{"compound": "Ag2AlAu2", "space_group": "C2/m", "method": "EAM (force field)", "remark": "doubtful: the cell and its end members may not have kept one structure", "energy of mixing from Au4Al and Ag4Al in the I4/m structure [meV/atom]": -32.00}